formula & case & method & remark & result \\
\hline
F/α-cristobalite SiO2(101) at a coverage of 4.9 nm⁻² & etch step (*O)SiF3 + HF(g) + HF(g) → *OH + HF(g) + SiF4(g) (HF breaking the last Si-O back bond, with a second HF as the proton's relay; once the site has reacted with 2 HF), 1.63 nm² cell & HSE06-D3(BJ)//r²SCAN+rVV10 & not checked against measurements; a lower adsorbed state, with the proton already passed, may exist & E(slab with both reactants co-adsorbed) − E(slab) − ΣE(isolated molecules) -0.83 eV \\
(2×1) Si(100) with H on every dimer atom, one each & etch step (*Si)2(*SiH)SiH + HF(g) + H2O(g) → (*Si)2(*SiH)SiF + H2(g) + H2O(g) (HF replacing H, with H2O as the proton's relay), 1.18 nm² cell & RPBE//r²SCAN+rVV10 & not checked against measurements & initial-state coadsorption energy E_coads for both molecules (negative values indicate binding) 0.06 eV; energy of reaction between the separated reactants and the separated products -0.85 eV; energy change from the separated reactants to the products as adsorbed, desorption not included -0.78 eV; ΔE_des for both gaseous products -0.08 eV \\